DFT results

low-density amorphous structure of InGaZnO4 at 5.53 grams per cubic centimetre, In atom (bonded to 6 O at 2.06 to 2.60 Å), defect-free, quenched sample 2 by r2SCAN with semicore states (remark: such values missed their lab check, which had only other elements; a learned potential made the glass) => quadrupole coupling constant C_Q of ¹¹⁵In -175 MHz